Calculated properties

With r2SCAN+rVV10, we obtain for the reaction RuCp2 → C10H9Ru* + H* (by C-H scission, with the H going to the surface's N; RuCp2 = bis(cyclopentadienyl)ruthenium) at a full inhibitor layer of bis(dimethylamino)dimethylsilane (bound by SiMe2(NMe2)2 → SiC4H12N* + C2H6N*; 1.1 per nm²), less one molecule per cell, on clean (100) surface of TiN (1.78 nm² cell) a Bader charge on the reacting Ti atom in the transition state of 1.86 e, a Bader charge on the reacting N atom in the transition state of -1.74 e, a Bader charge on the reacting C atom in the transition state of -0.44 e and a Bader charge on the reacting H atom in the transition state of 0.35 e.
With r2SCAN+rVV10, we obtain for the reaction MoO2(acac)2 → MoO2(acac)* + acac* (MoO2(acac)2 = bis(acetylacetonato)dioxomolybdenum) on amorphous TiO<sub>2</sub> surface bearing 4.1 OH groups per nm² (1.46 nm² cell) (remark: an unconfirmed saddle; one patch of a glass that a learned potential made) a Bader charge on the reacting Ti atom in the transition state of 2.38 e and a Bader charge on the reacting Mo atom in the transition state of 2.77 e.
Calculations on the reaction Ru(acac)2(CO)2 → Ru(acac)(CO)2* + acac* (with further changes of bonds; Ru(acac)2(CO)2 = bis(acetylacetonato)dicarbonylruthenium) on bare C54-TiSi2(001) (1.57 nm² cell) with r2SCAN+rVV10 (remark: crowded by its periodic images; other bonds change too; the slab has a lower form) yield a Bader charge on the reacting Ti atom in the transition state of 1.43 e and a Bader charge on the reacting Ru atom in the transition state of 0.85 e.